DFT results

Formula & System & Functional & Final length of the Ga-Si bond formed in the reaction [Å] \\
\hline
H/Si(100)-(2×1) with one H at each end of every dimer & reaction Si-H* + Ga(NMe2)3 → Si-Ga(NMe2)2* + HNMe2 (ligand exchange on a hydrogen-ended surface), 1.18 nm² supercell & r2SCAN+rVV10 & 2.37 \\